Computed values

- SiH(CH3)3(a) → Si(CH3)3(a) + H(a) on the Ni(111) facet: harmonic transition-state theory on RPBE//rev-vdW-DF2 (remark: the path may rise further; it probably has a faster way to split; only an estimate, as no saddle converged) log10 of the reverse rate coefficient in s⁻¹ per surface site at 300 °C, for unit coverages of the reacting species 4.2, base-10 logarithm of the reactive sticking coefficient at 300 °C -9.7